Calculated properties

compound & symmetry & method & result \\
\hline
orthorhombic BaKMnO4 & Pnma, No. 62 & r2SCAN+U & modulus of rigidity (G) 23.4 GPa; E 61.4 GPa; Poisson ratio 0.31; density ρ 4.23 g/cc; bulk modulus 53.8 GPa; universal elastic anisotropy (AU) 0.61 \\
trigonal Cl6RbSrV & P312, No. 149 & r2SCAN+U+rVV10 & mh* (ab plane) 14 mₑ; m*h,∥c 13 mₑ \\